Simulation summary

When AgCu2AsO4 in P1 is calculated with r2SCAN+rVV10, the ΔEf is -0.86 eV/atom.
We ran r2SCAN+U on ErNi2ScO5 in Cmc2_1 and found that its ΔEf is -2.73 eV/atom.
We ran r²SCAN on U2ZnGa3 in P6_3/mmc and found that its ΔEf is -0.30 eV/atom.
When Sb2SiS5 in C2 is calculated with r2SCAN+rVV10, the ΔEf is -0.42 eV/atom.
When Ir2MnSn in P4/mmm is calculated with r²SCAN, the ΔEf is -0.30 eV/atom.
We ran r²SCAN on Ba3GaWN5 in C2/m (no spin) and found that its ΔEf is -0.95 eV/atom.
We ran r²SCAN on Ba5Sc2Ru2O13 in Cmcm and found that its ΔEf is -2.78 eV/atom.
When Na2Ti3Cl8 in R3m (ISPIN = 1) is calculated with r2SCANh, the ΔEf is -1.88 eV/atom.